BaLa3 (space group P4/mmm) by BEEF-vdW → lowest zone-center optical phonon frequency (negative if imaginary) 36.89 cm⁻¹